Within r2SCAN+rVV10, one Cl2 molecule in amorphous TiSi2O6 (at one cell's bottleneck, in a ring of 7 Si and 7 O atoms, centred 1.69 Å from the nearest atom of the undisturbed glass, closest contact Cl to O 2.75 Å, at the transition state) (remark: a learned potential made the glass; for the intact gas, which may also react with the glass) is found to have a Bader charge of the molecule of -0.01 e, a bond length in the molecule of 1.990 Å, a largest displacement of an atom of the glass of 1.10 Å and a strain energy of the glass of 0.90 eV.
One H2 molecule in vitreous LaAlO3 (at one cell's bottleneck, in a ring of 2 Al, 2 La and 4 O atoms, centred 1.79 Å from the nearest atom of the undisturbed glass, closest contact H to O 1.81 Å, at the transition state) was studied in r2SCAN+rVV10 (remark: a learned potential made the glass; for the intact gas, which may also react with the glass), where its Bader charge of the molecule equals -0.06 e, its bond length in the molecule equals 0.750 Å, its largest displacement of an atom of the glass equals 0.40 Å and its strain energy of the glass equals 0.41 eV.